Calculated properties

HSE06 run on diamond cubic Si, Au_Si-Bi_Si, charge +1, spin 3/2, about C3v symmetry, nucleus: Si with 4 Si at 2.35 to 2.36 Å, 5.69 Å from the atom with the most spin, mean of 3 alike (remark: the ground state is unsure; the isotropic part lacks core polarization) finished: principal ²⁹Si hyperfine value (smallest in size) = -5.02 MHz, principal ²⁹Si hyperfine value (middle in size) = -5.18 MHz, principal ²⁹Si hyperfine value (largest in size) = -10.7 MHz
HSE06 run on 4H-SiC, Al_Si-O_C, 4H polytype, charge 0, spin 1/2, on the hexagonal site of C and the quasi-cubic site of Si, about C1 symmetry, nucleus: Si with 4 C at 1.87 to 1.89 Å, 2.9 Å from the atom with the most spin, the 3rd highest in isotropic coupling's size of 3 such (remark: the isotropic part lacks core polarization) finished: principal ²⁹Si hyperfine value (smallest in size) = -27.1 MHz, principal ²⁹Si hyperfine value (middle in size) = -28.4 MHz, principal ²⁹Si hyperfine value (largest in size) = -34.5 MHz